t-phase HfO2 (P42/nmc) with 6.25 cation % Sr filled layer by layer into adjacent cation planes stacked along [010] of the polar phase and compensating vacancies at 3.12% of the O positions, stress-free, Hf30Sr2O62 cell by r2SCAN+rVV10 (remark: not checked against measurements; the tetragonal cell is distorted, and is tetragonal only on average) -> Hill bulk modulus 222 GPa, Hill shear modulus 81 GPa
lanthanum-doped monoclinic ZrO2 (P21/c) with a dopant cation fraction of 6.25%, compensating oxygen vacancies at a site fraction of 1.56% and the dopants filling neighboring cation planes one by one along the polar phase's c direction, stress-free, Zr30La2O63 cell by r2SCAN+rVV10 (remark: not checked against measurements) -> Hill bulk modulus 150 GPa, Hill shear modulus 85 GPa
Pca2_1 HfO2:(Gd,Ti) with 12.5% Gd and 6.25% Ti on the cation sublattice and 3.12% charge-compensating V_O on the O sublattice, stress-free, one quasi-random Hf26Gd4Ti2O62 cell by hybrid DFT (HSE06) (remark: not checked against measurements; the polar phase is strongly distorted) -> Hill bulk modulus 208 GPa, Hill shear modulus 95 GPa
monoclinic HfO2, space group P21/c, with Sn substituted on 6.25% of the cation sublattice, stress-free, one quasi-random Hf30Sn2O64 cell by r2SCAN+rVV10 (remark: not checked against measurements) -> Hill bulk modulus 188 GPa, Hill shear modulus 100 GPa
polar orthorhombic (Pca21) ZrO2 with Sn on 6.25% of the cation sites, stress-free, one quasi-random Zr30Sn2O64 cell by r2SCAN+rVV10 (remark: not checked against measurements) -> Hill bulk modulus 193 GPa, Hill shear modulus 106 GPa
cation-codoped polar orthorhombic HfO2 containing Al (6.25% of cation sites) and V (6.25% of cation sites), stress-free, one quasi-random Hf28Al2V2O64 cell by DFT (PBEsol) (remark: not checked against measurements; uncertain, as one strain is very soft) -> Hill bulk modulus 170 GPa, Hill shear modulus 77 GPa
cation-codoped polar orthorhombic HfO2 containing La (6.25% of cation sites) and Nb (6.25% of cation sites), stress-free, one quasi-random Hf28La2Nb2O64 cell by DFT (LDA) (remark: not checked against measurements) -> Hill bulk modulus 226 GPa, Hill shear modulus 110 GPa
Gd,F-codoped polar orthorhombic ZrO2 (Pca2₁) with Gd on 12.5% of cation sites and F on 6.25% of anion sites, stress-free, one quasi-random Zr28Gd4O60F4 cell by DFT (LDA) (remark: not checked against measurements) -> Hill bulk modulus 216 GPa, Hill shear modulus 99 GPa
Pca2_1 ZrO2:(La,Ti) with 6.25% La and 3.12% Ti on the cation sublattice and 1.56% charge-compensating V_O on the O sublattice, stress-free, one quasi-random Zr29La2TiO63 cell by DFT (LDA) (remark: not checked against measurements) -> Hill bulk modulus 207 GPa, Hill shear modulus 95 GPa
Gd,F-codoped polar orthorhombic Hf0.5Zr0.5O2 (Pca2₁) with Gd on 6.25% of cation sites and F on 3.12% of anion sites, stress-free, one quasi-random Hf15Zr15Gd2O62F2 cell by DFT (LDA) (remark: not checked against measurements) -> Hill bulk modulus 225 GPa, Hill shear modulus 109 GPa
12.5 cat.% Nb-doped tetragonal ZrO2 (P42/nmc) with compensating vacancies on 3.12% of cation sites, stress-free, one quasi-random Zr27Nb4O64 cell by r2SCAN+rVV10 (remark: not checked against measurements; the tetragonal cell is distorted, and is tetragonal only on average) -> Hill bulk modulus 173 GPa, Hill shear modulus 54 GPa
oxygen-deficient m-ZrO2, S.G. P21/c, 4.69% of the oxygen sublattice vacant without charge compensation, stress-free, Zr32O61 cell by r2SCAN+rVV10 (remark: not checked against measurements) -> Hill bulk modulus 151 GPa, Hill shear modulus 89 GPa
Pca2_1 HfO2:(La,Si) with 6.25% La and 3.12% Si on the cation sublattice and 1.56% charge-compensating V_O on the O sublattice, stress-free, one quasi-random Hf29La2SiO63 cell by DFT (PBEsol) (remark: not checked against measurements; a more distorted form of the stress-free polar phase is lower) -> Hill bulk modulus 203 GPa, Hill shear modulus 93 GPa
t-phase ZrO2 (space group P42/nmc) with 18.8 cation% Ti, stress-free, one quasi-random Zr26Ti6O64 cell by r2SCAN+rVV10 (remark: not checked against measurements; the tetragonal cell is distorted, and is tetragonal only on average) -> Hill bulk modulus 159 GPa, Hill shear modulus 45 GPa
P42/nmc tetragonal Hf0.5Zr0.5O2 containing 3.12% scandium and 3.12% phosphorus on the metal sites, stress-free, one quasi-random Hf15Zr15ScPO64 cell by r2SCAN+rVV10 (remark: not checked against measurements) -> Hill bulk modulus 194 GPa, Hill shear modulus 44 GPa
polar orthorhombic (Pca21) Hf0.5Zr0.5O2 with Si on 9.38% of the cation sites, stress-free, one quasi-random Zr15Hf14Si3O64 cell by DFT (LDA) (remark: not checked against measurements; uncertain, as one strain is very soft) -> Hill bulk modulus 213 GPa, Hill shear modulus 95 GPa